Task: estimate the DFT (r2SCAN) result for an O atom (bonded to 2 Ga and 1 Zn; 2.78 Å from the defect) at an O vacancy (charge 0; the missing O was bonded to 1 Ga and 3 Zn; nearest metals Zn at 1.7 Å, Zn at 1.8 Å, Zn at 1.9 Å, Ga at 3.0 Å and Zn at 3.2 Å) in amorphous gallium zinc oxide with an atomic Ga:Zn ratio of 1:2 (remark: such values missed their lab check; a learned potential made the glass; includes a lasting rearrangement of the glass; the sign means little, as η is near 1).
Answer: quadrupole coupling C_Q of ¹⁷O 5.17 MHz and field-gradient asymmetry η 0.93

Task: estimate the HSE06 on r2SCAN geometries result for an O atom (bonded to 3 In and 1 Zn; 3.25 Å from the defect) at an O vacancy holding two H (charge 0; as two H on metals; the missing O was bonded to 4 In; nearest metals In at 2.1 Å, In at 2.3 Å, In at 2.4 Å, In at 2.8 Å and Zn at 3.7 Å) in amorphous In-Zn oxide (In:Zn = 2:1) (remark: such values missed their lab check; a learned potential made the glass).
Answer: quadrupole coupling C_Q of ¹⁷O 2.81 MHz

Q: What does r2SCAN with semicore states give for an O atom (bonded to 1 In and 2 Ga at 1.81 to 2.10 Å) in a-InGaZnO (In:Ga:Zn = 3:2:1) (quenched sample no. 3, free of defects) (remark: such values missed their lab check; a learned potential made the glass)?
A: The quadrupole coupling C_Q of ¹⁷O is 5.50 MHz.

Task: estimate the DFT (r2SCAN) result for an O atom (bonded to 1 In and 2 Ga; 2.56 Å from the defect) at interstitial H (charge -1; as a hydroxyl; nearest metals Ga at 2.4 Å, Ga at 2.6 Å, In at 2.7 Å, Ga at 2.9 Å and In at 2.9 Å) in amorphous indium gallium oxide with an atomic In:Ga ratio of 1:2 (remark: such values missed their lab check; a learned potential made the glass; metals trap two of the electrons, and in HSE06 such forms are almost never as stable as charge +1; includes a lasting rearrangement of the glass).
Answer: quadrupole coupling C_Q of ¹⁷O 5.75 MHz and field-gradient asymmetry η 0.70

Task: estimate the r2SCAN with semicore states result for an O atom (bonded to 3 Ga at 1.85 to 1.94 Å) (the lower in coupling of 2 such) in amorphous indium gallium oxide with an atomic In:Ga ratio of 1:5 (quenched sample no. 5, free of defects) (remark: such values missed their lab check; a learned potential made the glass).
Answer: quadrupole coupling C_Q of ¹⁷O 4.87 MHz

Q: What does DFT (r2SCAN) give for an O atom (bonded to 2 Ga and 1 Zn; 3.68 Å from the defect) at an O vacancy (charge +2; the missing O was bonded to 2 Ga and 1 Zn; nearest metals Zn at 2.0 Å, Ga at 2.3 Å, Ga at 2.6 Å, In at 3.0 Å and Ga at 3.7 Å) in a-InGaZnO (In:Ga:Zn = 1:4:1) (remark: such values missed their lab check; a learned potential made the glass; includes a lasting rearrangement of the glass)?
A: The quadrupole coupling C_Q of ¹⁷O is 5.37 MHz and the field-gradient asymmetry η is 0.51.

Q: What does DFT (r2SCAN) give for an O atom (bonded to 2 In, 1 Ga and 1 Zn; 3.90 Å from the defect) at interstitial H (charge -1; as H on metal; nearest metals Ga at 1.6 Å, In at 2.1 Å, In at 2.9 Å, Zn at 3.4 Å and Ga at 3.7 Å) in amorphous In-Ga-Zn oxide (In:Ga:Zn = 2:1:3) (remark: such values missed their lab check; a learned potential made the glass; usually not the lowest form at this charge; includes a lasting rearrangement of the glass; the sign means little, as η is near 1)?
A: The quadrupole coupling C_Q of ¹⁷O is -2.26 MHz and the field-gradient asymmetry η is 0.99.

Q: What does DFT (r2SCAN) give for an O atom (bonded to 2 Ga and 1 Zn; 2.93 Å from the defect) at interstitial H (charge -1; as H on metal; nearest metals Zn at 1.7 Å, Ga at 1.7 Å, Zn at 2.5 Å, Ga at 2.9 Å and Ga at 3.1 Å) in amorphous Ga-Zn oxide (Ga:Zn = 5:1) (remark: such values missed their lab check; a learned potential made the glass; usually not the lowest form at this charge)?
A: The quadrupole coupling C_Q of ¹⁷O is 5.25 MHz and the field-gradient asymmetry η is 0.49.